Simulation summary

r2SCAN+rVV10 gives the reaction Sn-O + H2O → Sn-OH + H-O of one molecule with one Sn-O bond in non-crystalline ZnSnO3 (minimum over the sampled bonds of this type) (remark: barely checked against measurements; a learned potential made the glass; probably about 0.2 eV too low, to judge by coupled cluster on molecules; the search is unsure in glasses with a metal; the molecule may have easier ways to react; the attacked bond doesn't fully break) a relative TS energy ΔETS (w.r.t. the gas-phase reactant and guest-free glass) of 0.23 eV.
harmonic transition-state theory on rev-vdW-DF2 predicts that H2O2* + O* → OOH* + OH* on Mo(110) predosed to 10.7 O per nm² (1.12 nm² surface supercell) (remark: this method missed its lab check on clean surfaces' barriers; a bond is so stretched that an adsorbate may be little more than its pieces; a pose with a barely broken bond is lower; includes a transfer of charge that depends on the cell, and is probably overstated; an adsorbed state may be short-lived; the layer has a lower arrangement that the search missed; the layer rearranges into a higher form than its reference, and a lower one may exist; only an estimate, as no saddle converged) has a log10 of the backward rate constant in site⁻¹ s⁻¹ at 300 °C and unit coverages of 2.9.
LAK on r2SCAN geometries gives an O atom (bonded to 1 Ga and 2 Zn at 1.86 to 1.94 Å) in amorphous gallium zinc oxide with an atomic Ga:Zn ratio of 1:1 (undefected host, quenched structure no. 8) (remark: such values missed their lab check; a learned potential made the glass) a ¹⁷O QCC (C_Q) of 3.03 MHz.
rev-vdW-DF2 predicts that the reaction Al(CH3CH(CH2)CH3)Br2* → Al(CH3CH(CH2)CH3)Br* + Br* on Al-terminated D023-ZrAl3(110) (remark: this method missed its lab check) has an activation barrier relative to the adsorbed reactant of 0.03 eV and a TS energy vs. gas-phase reactant of -2.16 eV.
optB88-vdW on rev-vdW-DF2 geometries gives an ordered monolayer of the phosphonic acid C6H6F9O3P (R-PO(OH)2 → RPO3H* + H*, R = 1H,1H,2H,2H-perfluorohexyl, H* on a surface anion) on bare GaN(10-10) (3.04 molecules per nm², 1 per cell) (remark: this kind of calculation missed its lab check; such changes were mostly too negative; protons moved, so the layer isn't quite the equation's product) a coating-induced work function change Δφ from the vacuum level shift under flat-band conditions of 2.33 eV.
RPBE on rescaled r2SCAN geometries gives a freestanding (0001) thin film (t = 0.77 nm) of Al3Ir in #194 (6 atomic layers, Al termination top and bottom, bulk-truncated d12 = 1.32 Å to the mixed Al/Ir layer, 300 K, I ∥ [11-20]) (remark: not checked against measurements) a ballistic conductance per unit width of 5.46 G₀/nm, a specific ballistic conductance Gb/A of 0.541 ×10¹⁵ S/m², a ballistic conductance per unit area relative to bulk of 2.09, a ratio of electrical conductivity to that of the bulk for a common constant relaxation time of 2.24 and a fraction of the ballistic conductance carried by the more conductive spin channel of 50 %.
r2SCAN meta-GGA gives Cu segregant at the N-terminated Ir(111)/WC-type TaN(0001) coincidence interface (1.02 nm² of interface per solute atom, surface cell ratio 16:13, relative rotation 13.9°, residual TaN strain 2.7% / 2.7%) (remark: not checked against measurements; an idealized interface, with no sites tried inside the TaN; the fracture surfaces are metastable) a free-surface segregation energy of a solute from a substitutional site in bulk Ir to the TaN fracture surface (negative if bound) of 0.12 eV.
G0W0@ωB97X-D3(BJ)//ωB97X-D3(BJ) gives gaseous HfCl3(OEt) (name: trichloro(ethoxo)hafnium) (remark: not checked against measurements) an IE of occupied level 1, numbered from the top with degenerate levels merged of 11.5 eV, an IE of occupied level 2, numbered from the top with degenerate levels merged of 11.7 eV, an IE of occupied level 3, numbered from the top with degenerate levels merged of 12.2 eV, an IE of occupied level 4, numbered from the top with degenerate levels merged of 12.3 eV, an IE of occupied level 5, numbered from the top with degenerate levels merged of 12.7 eV and an IE of occupied level 6, numbered from the top with degenerate levels merged of 13.0 eV.
r2SCAN with semicore states predicts that a Ga atom (bonded to 5 O at 1.88 to 2.05 Å) in a-InGaZnO (In:Ga:Zn = 2:1:2) (undefected host, quenched structure no. 6) (remark: such values missed their lab check; a learned potential made the glass) has a ⁷¹Ga C_Q of -14.7 MHz.
r2SCAN on r2SCAN+rVV10 geometries gives an I atom (in I3Ti; bonded to Ti; accepting an H bond from N; one of 3 alike) of the adsorbed product of the step N-H* + TiI4 → N-TiI3* + HI on fully NH-covered TiN(111), with NH on the N sites that continue the bulk lattice (surface concentration Γ = 1.08 nm⁻²) (remark: an idealized termination; the product may have lower forms) a ground-state Bader charge of I of -0.51 e, a final-state partial charge on I from Bader analysis, including the charge of the core hole of 0.04 e, a core-hole-induced increase in the adsorbate's Bader electron count (overestimates CT) of 0.63 and a max–min spread in initial-state I 3d5/2 chemical shifts among like atoms of 0.33 eV.
RPBE//rev-vdW-DF2 gives the reaction IrCl(CO)3* → Ir(CO)3* + Cl* on Si-terminated IrSi(011) (axes b < a < c) precovered with 19.1 Ir per nm² (1.57 nm² surface supercell) a TS energy vs. gas-phase reactant of -1.49 eV.
RPBE ΔSCF on r2SCAN+rVV10 geometries gives a Ga atom (in CH3Ga; bonded to C, and to 3 Pt of the surface) of reacted GaMe3 (split into CH3Ga (on Pt) and 2 × CH3 (on Pt)) on bare Pt(111) (coverage 0.94 per nm²) (remark: not checked against measurements; other products may be lower) a work-function-corrected Ga 2p3/2 core-level shift relative to Ga bonded to 3 C in gaseous GaMe3 (adsorbate-free surface Φ added) of -1.20 eV.
HSE06 on r2SCAN geometries predicts that an In atom (bonded to 6 O; 3.74 Å from the defect) at an O vacancy (charge +2; the missing O was bonded to 4 In; nearest metals In at 2.1 Å, In at 2.3 Å, In at 2.6 Å, In at 2.7 Å and In at 3.3 Å) in amorphous In2O3 (remark: such values missed their lab check, which had only other elements; a learned potential made the glass) has a QCC C_Q for In-115 of 182 MHz.
r2SCAN meta-GGA predicts that O interstitial near the amorphous La2O3/amorphous SiO2 interface (2.0 Å into the amorphous SiO2 from interface 1, bonded to 1 La + 1 O + 1 Si at charge 0, bonded to 2 Si at charge -2) (remark: one site in one model; one charge is only metastable; includes a wider rearrangement of the stack; the defect moves or rebonds away from this site; its depth differs with its charge; the same calculation in HSE06 missed its lab check) has a thermodynamic charge-state transition energy (-1/-2) measured from the valence band top of amorphous La2O3 of -0.58 eV.
RPBE on r2SCAN geometries gives vanadium diffusion via vacancies in Mo2C in #60 (on the Mo site, paired with a V_Mo, axes a < c < b) (remark: not checked against measurements; a structure wasn't relaxed in its final electronic state; activation energies built on it missed their lab check) an energy barrier for migration parallel to [001] of 2.52 eV, an in-plane (010) migration barrier, upper bound of 2.55 eV, an upper bound on the 3D migration barrier of 2.61 eV and an energy of the highest solute–vacancy exchange transition state above the lowest-energy solute–vacancy pair of 2.36 eV.
r2SCAN molecular dynamics gives the As knock-on in AlAs in #216 (144-atom simulation box at 0 K, individual trajectory at recoil energy 46.9 eV, 4 bonded Al neighbours, impulse along [-0.08 -1 -0.75] at 33° to the direction towards one of them, As atom 4.0 Å forward along the recoil axis and 0.6 Å off it) a PKA kinetic energy at t = 675.47 fs of 0.44 eV, a PKA kinetic energy at t = 1011.42 fs of 0.32 eV and a PKA kinetic energy at t = 1517.87 fs of 0.06 eV.
PBE0-D3(BJ) on r2SCAN+rVV10 geometries gives the reaction Sn-O + NH3 → Sn-NH2 + H-O of one molecule with one Sn-O bond in non-crystalline SnO2 (one bond chosen for a low-lying TS, d(Sn–O) = 2.01 Å, ∠Sn–O–Sn = 132° and 138° from this bond, 6 O on the attacked Sn, 3 Sn on the leaving O) (remark: the same calculation in r2SCAN+rVV10 missed its lab check on reaction energies; a learned potential made the glass; other bonds change too; the search is unsure in glasses with a metal; the attacked bond doesn't fully break) an energy of the product minus that of the free molecule plus the empty glass of -0.49 eV.
TASK predicts that interstitial H near the SiO2/Ge(001) interface (1.0 Å from interface 2 in a-SiO2, bonded to 1 O for q = +1 and to 1 O for q = -1) (remark: one site in one model; includes a wider rearrangement of the stack; the H stays a proton, with its electrons on the stack's own atoms; the same calculation in HSE06 missed its lab check) has a (0/-1) charge transition level above the Ge VBM of 0.47 eV.
binary-encounter-Bethe (BEB) theory on G0W0 levels//ωB97X-D3(BJ) gives gaseous Hf(NMe2)3(OH) (name: tris(dimethylamido)(hydroxo)hafnium) (remark: not checked against measurements) a total electron-impact ionization cross section at 10 eV of 1.05 Å², a total electron-impact ionization cross section at 12 eV of 2.48 Å², a total electron-impact ionization cross section at 15 eV of 5.78 Å², a total electron-impact ionization cross section at 20 eV of 13.2 Å², a total electron-impact ionization cross section at 30 eV of 23.5 Å² and a total electron-impact ionization cross section at 50 eV of 31.9 Å².
r2SCAN meta-GGA gives a Ga atom (neighbours O at 1.84, 1.92, 2.00 and 2.02 Å; H at 1.75 Å; nearest metal In at 3.04 Å; 1.75 Å from the defect) at an O vacancy holding one H (charge +1; as H on metal; the missing O was bonded to 2 In and 1 Ga; nearest metals Ga at 1.8 Å, In at 2.2 Å, In at 2.3 Å, In at 3.6 Å and Ga at 3.7 Å) in a-InGaZnO (In:Ga:Zn = 3:2:1) (remark: not checked against measurements; a learned potential made the glass; without the cell's charged background, about 0.2 eV higher per unit of positive charge; with the core hole its sign may differ) an initial-state chemical shift of the Ga 1s binding energy from its mean in the defect-free film of 0.17 eV and an initial-state ΔBE(Ga 1s) vs. the same atom without the defect of 0.60 eV.
one-shot HSE06 on r2SCAN+rVV10 orbitals and geometries predicts that a free-standing (100) film of 8 cation layers cut from rock salt (Fm-3m) AlN (2×2 cell, with 2 H2O taken up on each face per 32 Å² cell) (remark: not checked against measurements; it may have no barrier to the lower form; sensitive to the arrangement of H; only metastable; the k-mesh can miss a band edge) has an electron affinity from the bulk CBM, averaged over both surfaces of -4.12 eV.
TASK on r2SCAN geometries gives silicon-doped c-BN (F-43m) (Si on 1.56% of B sites, 1.3×10²¹ Si atoms per cm³) (periodic charge-neutral doping, pristine r2SCAN lattice constants, SOC not included) (remark: the same calculation in HSE06 missed its lab check) an εF − εv of 5.803 eV, an optical effective mass of the conduction electrons of 0.398 m0 and an unscreened plasma energy ħω_p of 2.14 eV.
HSE06 on r2SCAN geometries predicts that an H atom (neighbours Ga at 1.60 Å (which has 3 O); nearest O at 2.73 and 2.82 Å) at an O vacancy holding one H (charge +1; as H on metal; the missing O was bonded to 1 In, 1 Ga and 1 Zn; nearest metals Ga at 1.8 Å, Zn at 2.3 Å, In at 2.6 Å, Ga at 3.2 Å and Zn at 3.3 Å) in amorphous In-Ga-Zn oxide (In:Ga:Zn = 1:2:1) (remark: such values missed their lab check, which had only other elements; a learned potential made the glass) has a ²H QCC (C_Q) of 0.065 MHz and a quadrupolar asymmetry of 0.03.
RPBE//r2SCAN+rVV10 predicts that the etch step (*Ge)2(*GeH)GeF + F(g) → (*Ge)(*GeH)GeF2 + *Ge• (F• breaking the Ge-Ge back bond) on Ge(100)-(2×1) surface with every surface dimer terminated by one H per atom (surface unit cell of 1.28 nm²) (remark: not checked against measurements; its electronic state is in doubt) has a product energy relative to the isolated reactants, at the most favourable site found of -2.99 eV.
ωB97M-V//ωB97X-D3(BJ) gives the gas-phase dissociation ZrH(iPr)3⁻ (rearranged) → ZrH(iPr)2 + iPr⁻ (remark: not checked against measurements) a ΔE of dissociation at 0 K of 3.31 eV.
r2SCAN meta-GGA predicts that an O atom (bonded to 3 In; 3.61 Å from the defect) at an O vacancy holding one H (charge -1; as H on metal; the missing O was bonded to 3 In and 1 Zn; nearest metals In at 2.0 Å, Zn at 2.2 Å, In at 2.3 Å, In at 2.3 Å and Ga at 3.0 Å) in a-InGaZnO (In:Ga:Zn = 3:1:1) (remark: such values missed their lab check; a learned potential made the glass; it may ionize in a larger cell; metals trap two of the electrons, and in HSE06 such forms are almost never as stable as charge +1; includes a lasting rearrangement of the glass) has a ¹⁷O QCC (C_Q) of 3.35 MHz and a quadrupolar asymmetry of 0.72.
DD-PBE0 on HSE06 geometries gives an yttrium–vacancy defect pair (Y_La–V_O) in hexagonal La2O3 in #164 (charge +1, spin 1/2, on the O site with 6 La at a mean 2.73 Å, about Cs symmetry, nucleus: La with 6 O at 2.30 to 2.70 Å, 4.11 Å from the atom with the most spin) a site spin magnetisation (Voronoi-cell integration) of 0.117 electrons.
transition-state theory on r2SCAN+rVV10 with PBEsol's prefactor predicts that an isolated Nb adatom at the B-type step (triangular microfacet) on Rh(111) (remark: this method missed its lab check on barriers; the adatom is metastable, as it's lower once it enters or rearranges the surface; the slab's magnetism may be an artefact) has a hopping rate per path along the step edge, at its foot, at 25 °C of 97000 s⁻¹, a hopping rate per path along the step edge, at its foot, at 100 °C of 2.7e+06 s⁻¹, a hopping rate per path along the step edge, at its foot, at 250 °C of 1.2e+08 s⁻¹ and a hopping rate per path along the step edge, at its foot, at 400 °C of 9.6e+08 s⁻¹.
ωB97M-V/SMD//B3LYP-D4 predicts that the fourth transition state in the aqueous cleavage of the Ti-O bond of Ti(OH)2F-OTi(OH)3 (a cluster model of TiO2) by H2O2 (keeping its O-O bond) (3 further explicit waters, etchant at 1 mol/L, a path on which the metal first binds the new group; at this point: Ti-O breaks) has a Ti–O(leaving group) Wiberg bond index of 0.08, a q_IAO(central Ti) of 1.49 e and a net atomic charge of the leaving O from IAO population analysis of -0.81 e.
r2SCAN with a full core hole predicts that the O atom (of those within 4 Å) whose 1s level changes most at an O vacancy (charge +2) in a-InGaZnO (In:Ga:Zn = 2:3:1) (remark: such values missed their lab check; a learned potential made the glass; some sites include a lasting rearrangement of the glass) has a displacement of the oxygen K-edge absorption threshold energy from the same atom's defect-free value, maximum over 36 sites of 0.96 eV, a standard deviation (1σ) of the O K-edge absorption onset shift over 36 sites of 0.48 eV, an O K-edge onset shift relative to the same atom without the defect, averaged over the 8 sites bonded to 2 In and 1 Ga of -0.25 eV, a shift of the O K-edge absorption onset relative to the same atom without the defect, mean over the 5 sites bonded to 2 In, 1 Ga and 1 Zn of 0.15 eV, an O K-edge onset shift relative to the same atom without the defect, averaged over the 7 sites bonded to 1 In and 2 Ga of 0.19 eV and a shift of the O K-edge absorption onset relative to the same atom without the defect, mean over the 4 sites bonded to 1 In, 2 Ga and 1 Zn of 0.08 eV.
DD-PBE0 on HSE06 geometries predicts that Li on Ga's site next to a vacancy of O in β-Ga2O3 in C2/m (charge -1, spin 1/2, on the O site with 3 Ga at a mean 1.91 Å and the Ga site with 6 O at a mean 2.00 Å, about C1 symmetry, nucleus: Li with 5 O at 1.93 to 2.25 Å, part of the defect, 3.45 Å from the atom with the most spin) (remark: this charge is never the stable one) has an a_iso(⁷Li) of 0.49 MHz, an anisotropic ⁷Li hyperfine constant b (A∥ = a + 2b) of 1.11 MHz, a quadrupole coupling constant χ(⁷Li) of -0.17 MHz and a site spin magnetisation (Voronoi-cell integration) of 0.034 electrons.
PBE0-D3(BJ)/SMD//B3LYP-D4 predicts that the aqueous cleavage of the B-O bond of [BF3-OSiH3]⁻ (a cluster model of borosilicate glass) by acid hydrolysis with H3O⁺ (3 further explicit waters, etchant at 1 mol/L, direct path with no adduct) (remark: this method missed its lab check) has a complexation free energy at 25 °C (reactant complex minus separated reactants) of 14.7 kJ mol⁻¹, a Gibbs energy of the transition state relative to the separated reactants (B-O forming, B-O breaking and H transfer, 25 °C) of 108.8 kJ mol⁻¹ and a product-complex free energy at 25 °C, referenced to the free reactants of 21.1 kJ mol⁻¹.